{"compound": "MgGe2ZrO5", "space_group": "P3m1", "system": "-0.75% biaxial strain in the (0001) plane", "method": "rVV10", "volume [Å3/atom]": 15.3}
{"compound": "Nb2AsP", "space_group": "Imm2", "system": "+2% biaxial strain in the (100) plane, other dimensions held", "method": "GGA-PBEsol", "mean nearest-neighbour distance [angstrom]": 2.571, "shortest As–neighbor distance in the first coordination shell [angstrom]": 2.620, "distance from As to its farthest first-shell neighbor [angstrom]": 2.646}
{"compound": "hexagonal YCo₃B₂", "space_group": "P6/mmm", "system": "+2% (0001) biaxial strain", "method": "GGA-PBE", "density of electronic states g(E) within roughly 0.2 eV on either side of the Fermi level [states/eV per atom]": 0.562, "energy relative to the unstrained structure [meV per atom]": 8.442, "half-trace of the in-plane stress tensor (compression negative) [GPa]": 5.894}
{"compound": "Hf2GeSiO8", "space_group": "I-4", "method": "HSE06@PBE", "computed minimum direct energy gap [eV]": 6.612}